formula, space group, case, functional, remark, result
Ti3Fe2Pd, P4/mmm, -, PBEsol, without LO-TO splitting, ω_max(Γ) 333 cm^-1
Hf2TaNb3N6, P3m1, "neutral V_Nb center (site 1 of 3), 48-atom cell, from the pure elements", PET-MAD-S 1.6 (machine-learned potential), -, formation energy 2.62 eV
YB2C2, I4/mcm, -, r2SCAN+D3(BJ), -, mean atomic volume 10.1 A^3/atom
YScO3, Pnma, "Sr substituting for Sc, 1 in 8", PBEsol, -, net μ_spin per cell 1 μ_B; maximum atom-resolved spin moment 0.216 μ_B
MgHgI2, R-3m, "(11-20) surface, 10.2 Å film", optPBE-vdW, -, electron affinity (EA) 3.34 eV
SrRh4P3, P4/mmm, "Se_P center (4-fold site), 1 in 12", PBEsol, -, substitutional energy 0.75 eV
ScInS3, Cmc21, "sheet, 1 layer", LDA, -, cleavage energy Ecl 0.20 J m-2
ordered Ge0.625Si0.375, Amm2, "neutral Si_i center, 48-atom cell", evGW0@r2SCAN, -, theoretical maximum gap around the Fermi energy 0.499 eV; theoretical energy of the lowest unoccupied state relative to the highest occupied state 0.499 eV
Sr2La4Sn3O2, I4/mmm, "neutral Sr-on-La antisite, 33-atom cell", HSE06, -, theoretical energy of the lowest unoccupied state relative to the highest occupied state 0.000 eV
Y2Si2O7, P21/m, "Fe substituting for Si (site 1 of 2), 1 in 8", HISS, -, theoretical maximum gap around the Fermi energy 3.305 eV; theoretical energy of the lowest unoccupied state relative to the highest occupied state 3.305 eV; net μ_spin per cell 4 μ_B; maximum atom-resolved spin moment 3.161 μ_B
Ag7AuCuSn2, Cm, -, SG4, -, theoretical band gap Eg 0.00 eV
Ga3N2As, P3m1, "neutral V_As center (site 1 of 2), 36-atom cell, from the pure elements", PET-OMat-S (machine-learned potential), -, formation energy -2.20 eV
Sc5Pt4Zn, P4/mmm, -, PBEsol, -, formation energy from the elements -1.05 eV/atom
RbLi2F3, I4/mmm, -, PET-MAD-S 1.6 (machine-learned potential), -, frequency of the lowest Γ-point optical mode (negative values denote imaginary frequencies) 114.0 cm^-1
La4CSe3, P2/c, "neutral V_Se center (site 3 of 3), 32-atom cell", HSE06, -, D(E) averaged from about 0.4 eV below to about 0.4 eV above EF 0.360 states/eV per atom
LaGe2NbO8, I-4, "Y_La center, 1 in 4", DSH, -, theoretical maximum gap around the Fermi energy 5.194 eV; theoretical energy of the lowest unoccupied state relative to the highest occupied state 5.194 eV
ZrIrGa5, P4/mmm, "neutral Ir_Ga center (12-fold site), 28-atom cell, from the pure elements", PBEsol, -, formation energy -1.76 eV
Cs2AgPbBr3Cl3, Fmm2, -, SevenNet-0 (machine-learned potential), -, mean atomic volume 35.3 A^3/atom
Sc2Pt3Sn, P-3m1, "(10-10) surface, 4.0 Å film", PBEsol, doubtful, D(E) averaged from about 0.2 eV below to about 0.2 eV above EF 0.582 states/eV per atom
YbFe4Ge2(100), P42/mnm, 3.5 Å film, rMS-RPBEl, -, E_vac − EF 4.18 eV
ordered Sn0.3125Ge0.125Si0.5625, P1, "neutral Si_Ge center (next to 1 Ge, 1 Si and 2 Sn), 32-atom cell", r2SCANh, -, theoretical energy of the lowest unoccupied state relative to the highest occupied state 0.094 eV
rock-salt yttrium monosulphide, Fm-3m, -, PET-OMat-S (machine-learned potential), -, formation energy from the elements -2.02 eV/atom
FePdP, P4/nmm, "S_P center, 1 in 8", MVS, -, D(E) averaged from about 0.4 eV below to about 0.4 eV above EF 0.929 states/eV per atom
NbCo2Al3(110), P4/mmm, 6.0 Å film, SevenNet-l3i5 (machine-learned potential), -, γ_surf 1.90 J m-2